First-principles data

Within PBEsol, the (010) surface of SrCa2Te3 (space group Immm) (16.1 Å film) is found to have an ionization energy of 4.6 eV.
An Al atom occupying a Zn lattice site (Al<sub>Zn</sub>) in cubic In<sub>2</sub>MnZnF<sub>6</sub> (space group Fm-3m) (sublattice concentration 1/4) was studied in PBEsol (remark: doubtful: the moment doesn't fit the electron count, so bands are partly filled on this k-mesh), where its cell spin magnetic moment equals 19.67 Bohr magnetons and its largest on-site spin moment equals 4.302 Bohr magnetons.
In2Ga4P5As (space group P3m1) was studied in PBEsol, where its elastic constant C<sub>13</sub> equals 38.69 GPa, its elastic constant C<sub>33</sub> equals 153.0 GPa, its elastic constant C<sub>44</sub> equals 37.51 GPa, its Poisson's ratio (Voigt–Reuss–Hill average) equals 0.261 and its Vickers hardness H<sub>V</sub> from an empirical formula equals 6.390 GPa.
The (11-20) surface plane of rhombohedral NiF<sub>3</sub> (space group R-3) (thickness t = 9.6 Å) was studied in HISS, where its ionization energy equals 11.2 eV.
trigonal NbW<sub>2</sub> (space group P-3m1) was studied in r2SCAN+SOC, where its density of states within about 0.2 eV of the Fermi energy equals 0.409 states/eV per atom.
Within HSE06, a neutral N vacancy (next to 3 W and 3 Zr) in ZrNbW2N4 (space group P-6m2) (32-atom cell, from the pure elements) (remark: doubtful: it includes the strain energy of another functional's geometry) is found to have a formation energy E<sub>f</sub> of 1.7 eV.
Within TASK, Sc5SbTe4 (space group I4/m) is found to have a computed E<sub>gap</sub> of 0.0 eV.
monoclinic CdSn<sub>3</sub>At<sub>8</sub> (space group Pm) was studied in r2SCAN+rVV10, where its ΔH<sub>f</sub> equals -0.7 eV atom⁻¹.
An O atom occupying a F lattice site (O<sub>F</sub>) in trigonal Rb<sub>2</sub>ZrF<sub>6</sub> (space group P-3m1) (sublattice concentration 1/18) was studied in r2SCAN, where its ΔE<sub>sub</sub> equals 4.1 eV.
BaSrGa4Te8 (space group C222) was studied in r2SCAN, where its orientationally averaged effective hole mass (harmonic average) equals 0.570 m_e, its modulus of rigidity (Hill average) equals 14.75 GPa, its Young's modulus (Voigt–Reuss–Hill average) equals 36.79 GPa, its ΔE<sub>mix</sub> vs. Cccm SrGa<sub>2</sub>Te<sub>4</sub> and Cccm BaGa<sub>2</sub>Te<sub>4</sub> equals 1.240 meV atom⁻¹, its Poisson's ratio (Voigt–Reuss–Hill average) equals 0.247 and its longitudinal sound speed in the polycrystalline material equals 2.914 km s⁻¹.
A neutral Sb-site vacancy (V<sub>Sb</sub>) (site 1 of 3) in rhombohedral Al<sub>5</sub>P<sub>2</sub>Sb<sub>3</sub> (space group R3m) (relative to the pure elements, supercell of 70 atoms) was studied in SCAN+rVV10 (remark: doubtful: it includes the strain energy of another functional's geometry), where its formation energy E<sub>f</sub> equals 3.2 eV.
orthorhombic GaAl<sub>4</sub>P<sub>4</sub>As (space group Imm2) was studied in HSE06, where its computed minimum direct band gap equals 2.028 eV.